Simulation summary

MoCl5 adsorbed on a full inhibitor layer of (dimethylamino)trimethylsilane (bound by SiMe3(NMe2) + H* → SiC3H9* + C2H7N; 0.7 per nm²) on methylated amorphous SiO₂ with 2.8 Si-CH₃/nm² and 1.4 OH/nm² (model of SiOCH) (supercell area 1.45 nm², p_gas = 10 Pa) was studied in transition-state theory on optB88-vdW//r2SCAN+rVV10 (remark: not checked against measurements; one patch of a glass that a learned potential made; the slab may have a lower form; with estimated vibrations), where its log10 θ_eq of the intact molecule at 400 °C, neglecting reactions equals -8.0.